AgAs2CdLa in #156 by r²SCAN+rVV10 → cell volume per atom 23.9 Å³ per atom